Computed values

compound & symmetry & method & result \\
\hline
Ga3Ni3Zn & R-3m & r²SCAN & electrons per atom (filled shells, Ni 3d) 8.9; band centre from the Fermi level (filled shells, Ni 3d) -2.23 eV; electrons per atom (filled shells, Zn 3d) 9.9; band centre from the Fermi level (filled shells, Zn 3d) -7.61 eV; electrons per atom (filled shells, Ga 4s) 1.2; band centre from the Fermi level (filled shells, Ga 4s) -7.38 eV \\
Mg2In3CrS8 & R-3m & r²SCAN & electrons per atom (filled shells, In 5s) 0.9; band centre from the valence band top (filled shells, In 5s) -5.89 eV; electrons per atom (filled shells, In 5p) 1.6; electrons per atom (filled shells, Cr 3d) 4.6; band centre from the valence band top (filled shells, Cr 3d) -1.75 eV; electrons per atom (filled shells, S 3p) 4.9 \\
C3H7NO2 & P212121 & r2SCAN+rVV10 & electrons per atom (filled shells, C 2p) 2.6; band centre from the valence band top (filled shells, C 2p) -4.96 eV; electrons per atom (filled shells, H 1s) 0.6; band centre from the valence band top (filled shells, H 1s) -5.63 eV; electrons per atom (filled shells, O 2p) 4.7; band centre from the valence band top (filled shells, O 2p) -2.31 eV \\
claudetite (As2O3) & - & r2SCAN+rVV10 & electrons per atom (filled shells, As 4s) 1.5; band centre from the valence band top (filled shells, As 4s) -7.44 eV; electrons per atom (filled shells, As 4p) 1.7; band centre from the valence band top (filled shells, As 4p) -4.05 eV; electrons per atom (filled shells, O 2p) 4.9; band centre from the valence band top (filled shells, O 2p) -3.52 eV \\
CaCl6K4 & R-3c & r2SCAN+rVV10 & electrons per atom (filled shells, K 3p) 6.0; band centre from the valence band top (filled shells, K 3p) -11.11 eV; electrons per atom (filled shells, Cl 3p) 5.8; band centre from the valence band top (filled shells, Cl 3p) -0.78 eV \\
F12K2LiRh3 & R-3m & r²SCAN & electrons per atom (filled shells, K 3p) 6.0; band centre from the valence band top (filled shells, K 3p) -12.45 eV; electrons per atom (filled shells, Rh 4d) 7.1; band centre from the valence band top (filled shells, Rh 4d) -2.05 eV; electrons per atom (filled shells, F 2p) 5.6; band centre from the valence band top (filled shells, F 2p) -4.37 eV \\
BaHf4O24P6 & R-3 & r²SCAN & electrons per atom (filled shells, Ba 5p) 6.0; band centre from the valence band top (filled shells, Ba 5p) -10.44 eV; electrons per atom (filled shells, Hf 5d) 1.7; band centre from the valence band top (filled shells, Hf 5d) -3.80 eV; electrons per atom (filled shells, P 3p) 1.0; band centre from the valence band top (filled shells, P 3p) -4.92 eV \\
GdRu2Si2 & I4/mmm & r²SCAN & electrons per atom (filled shells, Gd 5d) 2.0; band centre from the Fermi level (filled shells, Gd 5d) -2.81 eV; electrons per atom (filled shells, Gd 4f) 7.1; band centre from the Fermi level (filled shells, Gd 4f) -5.13 eV; electrons per atom (filled shells, Ru 4d) 7.5; band centre from the Fermi level (filled shells, Ru 4d) -2.47 eV \\